Calculated properties

1. isolated Ta adatom on Ir(111) under 3% biaxial compressive strain: r²SCAN+rVV10 distance to the nearest Ir atom (at its lowest site) 2.38 Å, height above the clean surface's outermost atom (at its lowest site) 1.93 Å, Bader charge (at its lowest site) 1.22 e, magnitude of its Hirshfeld spin moment (at its lowest site) 0.00 μB, energy in the hcp hollow less that in the fcc hollow -0.176 eV